Computed values

formula, symmetry, case, experiment, functional, remark, result
Al₂AsSb, "P3m1, No. 156", -, -, PET-OMat-S (machine-learned potential), -, bulk modulus 56 GPa
Zn3Al2SnO8, Cm, on the lattice of Cd3Al2SnO8, -, r²SCAN, doubtful, hole mass (harmonic mean over directions) 2.522 m_e
Zn₂SiGeN₄, "Pc, No. 7", -2% biaxial strain in the (001) plane, -, LDA, -, calculated band gap 3.16 eV
Cu, Fm-3m, -, bulk modulus = 140 GPa (fcc), GGA-PBEsol, -, bulk modulus 166 GPa
YSc4N5, I4/m, "+2% biaxial strain in the (110) plane, other dimensions held", -, HSE, -, calculated smallest direct gap 1.753 eV
HfTi4N5, I4/m, on the lattice of HfZr4N5, -, r²SCAN, -, mean distance to the nearest neighbour 2.161 Å; mean distance from the Ti site to its 6 nearest neighbours 2.290 Å
AgCrTe₂, "R3m, No. 160", "+3% biaxial strain in the (0001) plane, other dimensions held", -, SevenNet-l3i5 (machine-learned potential), -, "energy relative to the unstrained cell 14.88 meV/atom; mean in-plane stress, positive in tension 2.833 GPa"
Li₂TaNbO₆, "C2/m, No. 12", -, -, GGA-PBE, -, hole mass (harmonic mean over directions) 1.633 m_e; energy relative to the C2 order -0.742 meV/atom
Tl₂CoVF₇, "Imma, No. 74", -, -, PBE+U, -, largest spin moment on one atom 2.810 μB
β-indium monoselenide, -, -1.5% biaxial strain in the (0001) plane, -, PBE+D3(BJ), -, strain normal to the (0001) plane 0.931 %
PbSi₄C₃Ge₂, "R3m, No. 160", at 6 GPa, -, r2SCAN+rVV10, -, density of states within about 0.2 eV of the Fermi level 0.153 states/eV per atom
InAlO₃, "Pm3̄m, No. 221", on the lattice of LaAlO3, -, revTPSS, -, density of states within about 0.2 eV of the Fermi level 0.251 states/eV per atom